First-principles data

PBEsol gives a neutral Al-on-Sb antisite in Al₄PAs₂Sb in R3m (32-atom supercell) (remark: doubtful) a total spin moment m_s of the cell of 0.216 Bohr magnetons and a largest atomic spin magnetic moment of 0.017 Bohr magnetons.